Calculated properties

hybrid DFT (HSE06) run on KO₈S₂V [C2/m] (remark: doubtful) finished: calculated widest band gap in the vicinity of the Fermi level = 2.823 eV